Simulation summary

| Crystal | Space group | Case | Functional | Result |
|---|---|---|---|---|
| Ba2IrPdIn4 | Amm2 | - | DFT (r2SCAN) | cell parameter a 8.090 Å; b 4.529 Å; lattice constant c 11.67 Å; ρ 8.018 g/cc; mean NN distance 2.886 Å; shortest nearest-neighbor distance 2.790 Å |
| quadruple perovskite Fe4Cu3CdO12 | - | - | DFT (r2SCAN) | cell parameter a 7.235 Å |
| SnGeSeTe | Cc | thallium-for-tin substitution, substituted fraction x = 1/8 | DFT (PBEsol) | cell parameter a 8.599 Å; b 8.442 Å; lattice constant c 7.373 Å; average nearest-neighbor distance at the 6-coordinate dopant site 3.122 Å; relative change in mean atomic volume 0.007 % |
| MgCuIn4 | I4/mcm | - | DFT (r2SCAN) | cell parameter a 6.887 Å; lattice constant c 11.20 Å |
| MgMnC2O6 | R-3 | iron-for-manganese substitution, substituted fraction x = 1/4 | DFT (r2SCAN) | cell parameter a 4.694 Å; lattice constant c 15.20 Å; average nearest-neighbor distance at the 6-coordinate dopant site 2.158 Å; relative change in mean atomic volume -0.723 % |
| MnIr4Ga3 | I4/mmm | magnesium-for-manganese substitution, substituted fraction x = 1/4 | DFT (r2SCAN) | cell parameter a 4.279 Å; lattice constant c 12.12 Å; average nearest-neighbor distance at the 8-coordinate dopant site 2.654 Å; relative change in mean atomic volume 0.083 % |
| RbCuFCl2 | I4/mcm | sulfur-for-fluorine substitution, substituted fraction x = 1/6 | DFT (r2SCAN) | cell parameter a 7.485 Å; lattice constant c 7.895 Å; average nearest-neighbor distance at the 2-coordinate dopant site 2.231 Å; relative change in mean atomic volume 2.502 % |
| TiNb2N3 | P-6m2 | hydrogen-for-nitrogen substitution (site 2 of 3), with 16.7% hydrogen | DFT (r2SCAN) | cell parameter a 2.981 Å; lattice constant c 15.93 Å; average nearest-neighbor distance at the 6-coordinate dopant site 2.125 Å; relative change in mean atomic volume -0.806 % |